Computed values

SevenNet-l3i5+D3(BJ) (machine-learned potential) run on CaAs2S4 in R-3m finished: volume per atom = 20.5 A^3/atom
PBEsol run on CsAgC2 in P42/mmc finished: total (electronic + ionic) dielectric constant = 6.4
r2SCAN+SOC run on CuNiO2 in C2/m, -0.5% biaxial strain in the (001) plane (remark: doubtful) finished: highest spin moment of any atom = 1.524 Bohr magnetons, maximum magnitude of the site-projected orbital moment = 0.075 Bohr magnetons
r²SCAN run on Zr2VGa3 in R-3m (remark: without LO-TO splitting) finished: ω_max(Γ) = 365 1/cm
SevenNet-l3i5 (machine-learned potential) run on ordered Mg0.2Hg0.8O in I4/m, on the lattice of MgCd4O5 (remark: without LO-TO splitting) finished: ω_max(Γ) = 427 1/cm
HSE06 run on TiTaWMo in Cmm2 finished: volume per atom = 16.2 A^3/atom
r2SCAN+D3(BJ) run on Zn2SiGeSe6 in R3, -1.5% uniaxial strain along [0001] finished: mean lateral strain ε_lat = 0.106 %
HSE12+SOC run on lanthanum oxide (La2O3) in P-3m1, at 8 GPa finished: calculated Eg^dir = 5.823 eV; vs observed: La2O3 (C-form, Ia-3): optical gap 5.6 eV (film, onset of strong absorption, UV absorption edge)
SOGGA run on CsKPdGe2 in P-6m2, +2% biaxial strain in the (10-10) plane finished: ΔE vs. the undeformed cell = 8.017 meV atom⁻¹, mean biaxial stress (tension positive) = 1.549 GPa
r²SCAN run on In2Ga3P3Se3 in Pmm2, on the lattice of In2Ga3P3S3 finished: mean nearest-neighbour distance = 2.396 Å, mean first-shell distance at the Se site = 2.531 Å
MS1 run on VCu in Pm-3m finished: average DOS within approximately ±0.2 eV of the Fermi level = 0.686 states/eV per atom, average Fermi velocity = 2.258 10⁵ m/s
MACE-MPA-0 (machine-learned potential) run on RuAuO3 in Pmmm (remark: doubtful: it relaxed to a cell whose proportions differ from the given one's by over 8%) finished: volume per atom = 12.1 A^3/atom
r²SCAN run on AgCuSi in P-6m2 finished: volume per atom = 14.7 A^3/atom
RS-DDH run on Mg3ZnSi2O8 in Cm, +1% uniaxial strain along [001] finished: calculated electronic band gap = 6.86 eV
r²SCAN run on rubidium aluminate (RbAlO2) in I-42d finished: conduction-band effective mass = 0.39 m₀
CHGNet 0.3.0 (machine-learned potential) run on ordered Cd0.5Hg0.5S in P-4m2, at 2 GPa (remark: without LO-TO splitting) finished: ω_max(Γ) = 302 1/cm
rev-vdW-DF2 run on AlBN2 in Pc, +0.5% uniaxial strain along [001] finished: ΔE vs. the undeformed cell = 0.340 meV atom⁻¹, applied uniaxial stress (σ > 0 for tension) = 2.453 GPa
r²SCAN run on Cd3Zn3SeTe5 in P3m1, at 1.5 GPa finished: lowest q = 0 optical phonon frequency ν_opt (minus sign if imaginary) = 18.65 1/cm
HSE06 run on Ba9Te2Se in C2/m finished: calculated electronic band gap = 0.00 eV
SevenNet-l3i5 (machine-learned potential) run on ZrPb3O8 in C222 finished: volume per atom = 16.3 A^3/atom
r²SCAN run on ScRu2Ga in Fm-3m, on the lattice of ScCu2Ga finished: calculated electronic band gap = 0.00 eV
HSE03 run on Ni4Zn3Al in I4/mmm finished: lowest q = 0 optical phonon frequency ν_opt (minus sign if imaginary) = 156.3 1/cm
PBEsol run on NbTi3N4 in Pmmm finished: lowest q = 0 optical phonon frequency ν_opt (minus sign if imaginary) = 164.7 1/cm
PET-OMAD-S+D3(BJ) (machine-learned potential) run on Ca5As8 in C2/m finished: Voigt–Reuss–Hill shear modulus = 35.60 GPa, isotropic Young's modulus in the Voigt–Reuss–Hill (VRH) scheme = 87.54 GPa, max. Γ phonon freq. (computed cell) = 273.3 1/cm, Hill-averaged Poisson ratio = 0.230, longitudinal sound velocity vl (polycrystalline) = 4.820 km/s, vt (polycrystal) = 2.856 km/s